Calculated properties

* (2×2) GaAs(100) capped by As dimers, one H per dimer, etch step *AsH + HI(g) → I (on 2 Ga) + *AsH-H (HI splitting its H-I bond), 1.28 nm² cell: r2SCAN+rVV10 arsenic-hydrogen distance in the transition-state geometry, for the bond that forms 1.72 Å, r(I-H) at the TS, bond broken 2.00 Å, ν_imag of the transition state (lower bound) 150 cm-1